Computed values

Q: What does GGA-PBEsol give for yttrium scandium silver sulfide (Y2ScAg3S6) (No. 157)?
A: The formation energy from the elements is -1.33 eV/atom.

Q: What does PET-MAD-S 1.6+D3(BJ) (machine-learned potential) give for ScIn2AlGaN5 (Cm)?
A: The formation energy from the elements is -0.87 eV/atom.

Q: What does HSE give for YNi2Zn4 intermetallic (No. 139) (remark: doubtful: it includes the strain energy of another functional's geometry)?
A: The formation energy from the elements is -0.25 eV/atom.

Q: What does LDA give for Mo3Ru2Ni intermetallic (No. 187) (remark: doubtful: it includes the strain energy of another functional's geometry)?
A: The formation energy from the elements is 0.10 eV/atom.

Q: What does r2SCAN+SOC give for Mo7W2Ir3Pt3Al9 (P1) (remark: doubtful: it includes the strain energy of another functional's geometry)?
A: The formation energy from the elements is -0.24 eV/atom.

Task: estimate the AM05 result for ruthenium iron silicide (RuFeSi) (No. 63) (remark: doubtful: it includes the strain energy of another functional's geometry).
Answer: formation energy from the elements -0.44 eV/atom

Q: What does HSE give for CaMgGa3 intermetallic (No. 119) (remark: doubtful: it includes the strain energy of another functional's geometry)?
A: The formation energy from the elements is -0.39 eV/atom.

Task: estimate the HSE result for FeGeOS (No. 19) (remark: doubtful: it includes the strain energy of another functional's geometry).
Answer: formation energy from the elements -0.53 eV/atom

Task: estimate the r2SCAN+rVV10 result for N2OZr2 (No. 139).
Answer: formation energy from the elements -2.37 eV/atom

Task: estimate the mBEEF result for cesium copper selenide (CsCuSe) (No. 63) (remark: doubtful: it includes the strain energy of another functional's geometry).
Answer: formation energy from the elements -0.86 eV/atom

Q: What does HSE give for hafnium gallium antimonide (Hf6GaSb2) (No. 189)?
A: The formation energy from the elements is -0.60 eV/atom.

Task: estimate the GGA-PBEsol result for L-LiO8Ta3.
Answer: formation energy from the elements -2.84 eV/atom

Q: What does r2SCAN+rVV10 give for Co4Pt5Cu (P4/mmm) (remark: doubtful: it includes the strain energy of another functional's geometry)?
A: The formation energy from the elements is -0.16 eV/atom.

Task: estimate the SevenNet-l3i5 (machine-learned potential) result for scandium hafnium niobium nitride (Sc3Hf2NbN6) (No. 12).
Answer: formation energy from the elements -1.81 eV/atom

Q: What does r²SCAN give for tin germanide (Sn5Ge7) (No. 8)?
A: The formation energy from the elements is 0.06 eV/atom.

Q: What does r2SCAN+D3(BJ) give for ordered Al1.5Ga0.5Te5 (No. 1)?
A: The formation energy from the elements is -0.35 eV/atom.

Q: What does GGA-PBEsol give for yttrium gallium oxide (Y6Ga2O) (No. 225)?
A: The formation energy from the elements is -0.92 eV/atom.

Q: What does MACE-MPA-0 (machine-learned potential) give for Mg8AuAl2 intermetallic (No. 71)?
A: The formation energy from the elements is -0.11 eV/atom.

Task: estimate the PET-OMAD-S (machine-learned potential) result for Pt2Cu13 intermetallic (No. 2).
Answer: formation energy from the elements -0.07 eV/atom

Task: estimate the SevenNet-0 (machine-learned potential) result for potassium lanthanum bismuth selenide (K2LaBiSe4) (No. 10).
Answer: formation energy from the elements -1.33 eV/atom

Task: estimate the r2SCAN+D3(BJ) result for AuN2Te (No. 2).
Answer: formation energy from the elements -0.01 eV/atom

Task: estimate the r²SCAN result for Ti3Co2 intermetallic (No. 123).
Answer: formation energy from the elements -0.33 eV/atom

Task: estimate the MACE-MPA-0 (machine-learned potential) result for In2Lu3N10Sc4Y (No. 5).
Answer: formation energy from the elements -1.48 eV/atom

Task: estimate the GGA-PBEsol result for strontium tin sulfide (SrSnS3) (No. 148).
Answer: formation energy from the elements -1.09 eV/atom

Task: estimate the rVV10 result for Ta2Nb2Ir5 (Immm) (remark: doubtful: it includes the strain energy of another functional's geometry).
Answer: formation energy from the elements -0.49 eV/atom

Task: estimate the LDA result for GeSnO4 (I41md) (remark: doubtful: it includes the strain energy of another functional's geometry).
Answer: formation energy from the elements -1.99 eV/atom

Task: estimate the MACE-MPA-0 (machine-learned potential) result for Ti8Co3Ni intermetallic (No. 12).
Answer: formation energy from the elements -0.29 eV/atom

Task: estimate the N12 result for Ge2IrMn2Sc3Sn (No. 38).
Answer: formation energy from the elements -0.65 eV/atom

Task: estimate the HSE06+D3(BJ) result for Sn4GeSSe9 (Cm) (remark: doubtful: it includes the strain energy of another functional's geometry).
Answer: formation energy from the elements -0.39 eV/atom

Task: estimate the LDA result for BrI3Nb (No. 12) (remark: doubtful: it includes the strain energy of another functional's geometry).
Answer: formation energy from the elements -0.94 eV/atom

Q: What does HSE give for SrPtCuAl5 intermetallic (No. 44) (remark: doubtful: it includes the strain energy of another functional's geometry)?
A: The formation energy from the elements is -0.61 eV/atom.

Q: What does GGA-PBEsol give for Co3Ni intermetallic (No. 139)?
A: The formation energy from the elements is 0.00 eV/atom.